Computed values

SOCl2 adsorbed on bare Ir(111), coverage 0.98 per nm², reacted: split into SO (on Ir) and 2 × Cl (on Ir), 2 S-Cl bonds opened by vdW-DF2 -> d_min(S_ads-Ir_surf) 2.36 Å